compound	symmetry	functional	powder d [pm/V]	largest d with pump and harmonic polarised alike [pm/V]	Miller ratio [pm/V]
Cu₄Ga₃AlSe₈	P1	DFT-r2SCAN	39.3	54.8	0.084
Nd₂(C₃H₂O₆)₃·6H₂O	R32	DFT-r2SCAN	0.72	1.04	0.281
Na₆WP₄	P6₃mc	DFT-r2SCAN	27.7	62.5	0.270
LaYS₂F₂	P4mm	DFT-r2SCAN	2.68	4.34	0.034
AgCu₂TaSe₄	P4̄2m	DFT-r2SCAN	5.08	6.94	0.036